At the AM05 level, Ga4WCrTi4 [P4/m] (remark: doubtful: it includes the strain energy of another functional's geometry) shows an E_f of -0.31 eV atom⁻¹.
At the PET-OMAD-S+D3(BJ) (machine-learned potential) level, LiAgAl2S4 [I-4] shows an E_f of -1.09 eV atom⁻¹.
At the RPA@r²SCAN level, La3RhIn4 [Im-3m] shows an E_f of -0.21 eV atom⁻¹.
According to PBEsol, La4Sb3Bi [I4/mmm] has an E_f of -1.21 eV atom⁻¹.
According to HSE06, Cd5PbS6 [C2/m] has an E_f of -0.63 eV atom⁻¹.
At the PBEsol level, Ti4SiBi2 [I4/mcm] shows an E_f of -0.53 eV atom⁻¹.
According to PBEsol, Nb2TaSc3C6 [C2/m] has an E_f of -0.72 eV atom⁻¹.
According to SevenNet-l3i5 (machine-learned potential), Ni5Pt2 [C2/m] has an E_f of -0.05 eV atom⁻¹.
According to PBEsol, Bi2MoO6 [Aea2] has an E_f of -1.66 eV atom⁻¹.
At the LDA level, scheelite-type MoSrO4 shows an E_f of -2.96 eV atom⁻¹. When it is measured, the formation enthalpy is -369.8 kcal/mol (298 K).
At the PBEsol level, Rb2LiDyBr6 [P4/mmm] shows an E_f of -1.86 eV atom⁻¹.
At the rVV10 level, Li6Zn5Sn [Immm] (remark: doubtful: it includes the strain energy of another functional's geometry) shows an E_f of -0.21 eV atom⁻¹.
At the HSE06 level, AgPd [P-6m2] (remark: doubtful: it includes the strain energy of another functional's geometry) shows an E_f of -0.10 eV atom⁻¹.
According to LDA, vacancy-ordered double perovskite SnRb2Br6 has an E_f of -1.52 eV atom⁻¹.
According to r2SCAN, Ti2Se [C2/m] has an E_f of -0.90 eV atom⁻¹.
According to HSE06, Pt6AlIn [Fm-3m] has an E_f of -0.66 eV atom⁻¹.
At the HSE06 level, AlPd4YMg2 [R-3m] (remark: doubtful: it includes the strain energy of another functional's geometry) shows an E_f of -0.94 eV atom⁻¹.
At the r2SCAN level, AuAg3Ca2Ge2S4Se4 [P2] shows an E_f of -0.75 eV atom⁻¹.
According to PBEsol, In4Sb3P [P-43m] has an E_f of -0.07 eV atom⁻¹.
At the r²SCAN+rVV10 level, KGeO6I [P312] shows an E_f of -1.26 eV atom⁻¹.
According to r²SCAN+rVV10, AlAgZr [P63/mmc] (remark: doubtful: it includes the strain energy of another functional's geometry) has an E_f of -0.29 eV atom⁻¹.
At the SevenNet-l3i5 (machine-learned potential) level, Pb3SnFe2 [Fmm2] shows an E_f of 0.27 eV atom⁻¹.
At the MACE-MPA-0 (machine-learned potential) level, Au5Hf3 [P4/mmm] shows an E_f of -0.52 eV atom⁻¹.
According to LDA, Cs4Sn3PbBr12 [I4/m] (remark: doubtful: it includes the strain energy of another functional's geometry) has an E_f of -1.61 eV atom⁻¹.